## wulfenite (PbMoO4) (I41/a)
r2SCAN results
density: 6.79 g/cm³
energy above competing phases: -87 meV/atom
cohesive energy: 5.28 eV/atom
experiment: density 6.92 g/cm³ (293 K)

## Li3Ga3B4O12 (I-43d, no. 220)
DD-r²SCANH with spin-orbit coupling results
excess of the least direct gap over the band gap by DD-r2SCANH: 0.00 eV

## AlSrBO4 (P6_3, no. 173)
HSE06 results
calculated least direct gap: 6.17 eV

## UNS (P4/nmm, no. 129)
r²SCAN+rVV10 results
density: 10.01 g/cm³
energy above competing phases: -52 meV/atom
cohesive energy: 6.38 eV/atom
states at Fermi level: 0.69 per eV per atom

## NiHg (Pm-3m)
PBEsol results
formation energy: 0.1 eV per atom

## Pb3S2I2 (C2/m, no. 12)
HSEsol results
calculated band gap: 1.9 eV

## CoBe4C (Cmcm)
r2SCAN results
volume: 8 Å³ per atom

## TiSi2O6 (P4_32_12, no. 96)
r²SCANh results
net magnetic moment: 0.0 μB per atom

## NiReF6 (R-3)
r²SCAN+U results
formation energy: -2.3 eV per atom

## Ni2AgKF6 (Fm-3m, no. 225)
PBE results
largest atomic moment: 1.55 μB
magnetisation: 0.00 T
lead of parallel spins over the best other order: -193 meV per magnetic atom

## PdICl (Pc, no. 7)
rev-vdW-DF2 results
net magnetic moment: 0.0 μB per atom

## CuTi5P3 (Amm2, no. 38)
r2SCAN results
volume: 14 Å³ per atom

## Zr4Ni3S8 (P3m1, no. 156)
r2SCAN results
shear modulus: 52 GPa
Young's modulus: 131 GPa

## PbZrCo2 (Fm-3m, no. 225)
r2SCAN results
formation energy: -0.1 eV per atom

## SnPbBa2O6 (Fm-3m, no. 225)
HSE06 results
calculated least direct gap: 0.88 eV

## MnHgAgCl5 (Cc, no. 9)
r²SCAN+rVV10 results
largest atomic moment: 4.37 μB
magnetisation: 0.00 T
lead of parallel spins over the best other order: -16 meV per magnetic atom

## FeTlCl4 (Cm, no. 8)
r²SCAN+U+rVV10 results
formation energy: -1.1 eV per atom

## CaLaCuO4 (I4mm)
r2SCAN results
calculated least direct gap: 0.67 eV

## Ni2Ba2O5 (P3m1, no. 156)
r²SCAN+U results
volume: 15 Å³ per atom

## Co2(PO4)F (I41/amd)
r²SCAN+U results
formation energy: -2.1 eV per atom

## SrNBr (C2/m)
r2SCAN results
volume: 26 Å³ per atom

## MnKHCl2 (P4/mmm, no. 123)
r²SCAN+rVV10 results
density: 2.79 g/cm³
cohesive energy: 3.25 eV/atom

## TaCoBa2O6 (R-3m, no. 166)
r²SCAN+U results
density: 7.60 g/cm³
energy above competing phases: 42 meV/atom

## Fe3TiZr2Si3 (Ima2, no. 46), without spin polarization
r2SCAN results
shear modulus: 112 GPa
Young's modulus: 281 GPa